We ran LDA on Hf₄NiRh [F4̄3m] (compare: elements) and found that its volume in LDA is 17.62 Å³ per atom and its formation energy in LDA is -0.474 eV per atom.

When La₂(CN₂)₃ [C2/c] is calculated with the study of doping limits (r2SCAN+rVV10, against HSE06's band edges), the p-type doping limit above the valence-band top is 2.24 eV.